Calculated properties

Within r2SCAN, Zr₃Pd₂Al in #123 is found to have a mean atomic volume of 18 A^3/atom.

Within r2SCAN, ScCuGe in #194 is found to have a mean atomic volume of 16 A^3/atom.

Y₃HfBi₅ in #193 was studied in r2SCAN+rVV10, where its mean atomic volume equals 28 A^3/atom.

BaMg2Au2 in I4/mmm was studied in r2SCAN, where its mean atomic volume equals 25 A^3/atom.